Simulation summary

CH3 adsorbed on Mo(321) precovered with 7.2 CH3 per nm², 1.11 nm² cell by r2SCAN+rVV10//rev-vdW-DF2 (remark: the same calculation in rev-vdW-DF2 missed its lab check on clean surfaces; the search may have missed a lower arrangement of the layer) -> adsorption energy (negative if bound) -2.29 eV, change in adsorption energy from the clean surface (positive if weaker) 0.53 eV
low-cristobalite SiO2 (101) facet carrying trimethylsilyloxy groups at 2.4/nm² and OH at 2.4/nm², F atom (in a molecule with no bond to the surface; bonded to Cl) of intact adsorbed ClF3, coverage 0.61 per nm² by r2SCAN on r2SCAN+rVV10 geometries (remark: one of several forms of this termination; at best metastable, as a reacted form is lower) -> Bader charge of F (ground state) -0.40 e